DFT results

tetragonal Cd<sub>3</sub>LaZr<sub>2</sub> (P4/mmm, no. 123), on the lattice of Mg3LaZr2 | LDA | electronic density of states near the Fermi level (within about 0.2 eV) 1.073 states/eV per atom
orthorhombic tantalum(IV) selenide (Fmm2, no. 42) | r²SCAN-L | electronic density of states near the Fermi level (within about 0.2 eV) 0.814 states/eV per atom | average Fermi velocity 2.552 10⁵ m/s
rhombohedral HfMo<sub>3</sub>C<sub>2</sub>N<sub>2</sub> (R-3m, no. 166) | HSE06 | electronic density of states near the Fermi level (within about 0.2 eV) 0.530 states/eV per atom
hexagonal VGa<sub>2</sub> (P6<sub>2</sub>22, no. 180) | AM05 | electronic density of states near the Fermi level (within about 0.2 eV) 0.883 states/eV per atom
orthorhombic IrBr<sub>2</sub>I<sub>2</sub> (Cmmm, no. 65) | LDA | electronic density of states near the Fermi level (within about 0.2 eV) 0.953 states/eV per atom
tetragonal Hf<sub>2</sub>IrRhCo<sub>2</sub>Ga<sub>2</sub> (P-4m2, no. 115) | r²SCAN | electronic density of states near the Fermi level (within about 0.2 eV) 0.277 states/eV per atom | spin polarization ratio near the Fermi energy 89.93 % | max. atomic spin moment m<sub>s</sub> 1.261 μB
NbPt3 (Pmmn) | HSE06 | electronic density of states near the Fermi level (within about 0.2 eV) 0.388 states/eV per atom
monoclinic FeCo<sub>3</sub>Pt (P2<sub>1</sub>/m, no. 11), at 4 GPa | PBEsol | electronic density of states near the Fermi level (within about 0.2 eV) 0.956 states/eV per atom | spin polarization ratio near the Fermi energy -53.19 % | max. atomic spin moment m<sub>s</sub> 2.627 μB
ScZr2Au3Al3 (Amm2), -1% biaxial strain in the (001) plane | LDA | electronic density of states near the Fermi level (within about 0.2 eV) 0.392 states/eV per atom | strain-induced change in total energy 2.486 meV atom⁻¹ | ⟨σ<sub>∥</sub>⟩ (tension positive) -2.340 GPa
tetragonal HfTiRuNi (P4mm, no. 99) | PBEsol | electronic density of states near the Fermi level (within about 0.2 eV) 0.832 states/eV per atom | average Fermi velocity 3.307 10⁵ m/s
orthorhombic HfZrNi<sub>2</sub>Au (Cmmm, no. 65), +2% biaxial strain in the (001) plane, other dimensions held | PBEsol (remark: doubtful) | electronic density of states near the Fermi level (within about 0.2 eV) 0.616 states/eV per atom
tetragonal MnRh<sub>2</sub>Ga (I4/mmm, no. 139), on the lattice of VRh2Ga | PBEsol | electronic density of states near the Fermi level (within about 0.2 eV) 0.894 states/eV per atom | average Fermi velocity 2.843 10⁵ m/s | spin polarization ratio near the Fermi energy 55.40 % | max. atomic spin moment m<sub>s</sub> 2.993 μB
orthorhombic Zr<sub>3</sub>Ga<sub>3</sub>Al<sub>2</sub> (Pmmm, no. 47) | HSE06 | electronic density of states near the Fermi level (within about 0.2 eV) 0.385 states/eV per atom | Voigt–Reuss–Hill shear modulus 74.89 GPa | modulus of elasticity (Hill average) 182.0 GPa | Hill-averaged Poisson ratio 0.215 | polycrystalline longitudinal elastic wave velocity v<sub>l</sub> 5.798 km/s | shear sound speed (polycrystalline) 3.493 km/s
BaSrScTiO6 (F-43m) | PBEsol | electronic density of states near the Fermi level (within about 0.2 eV) 0.611 states/eV per atom
tetragonal YbNi<sub>2</sub>As<sub>2</sub> (I4/mmm, no. 139), +2% biaxial strain in the (100) plane | r²SCAN (remark: doubtful: the average over energy may be far from the value at the Fermi level itself, and can even change the other way) | electronic density of states near the Fermi level (within about 0.2 eV) 0.877 states/eV per atom
Nb<sub>2</sub>AlC MAX phase | LAK | electronic density of states near the Fermi level (within about 0.2 eV) 0.352 states/eV per atom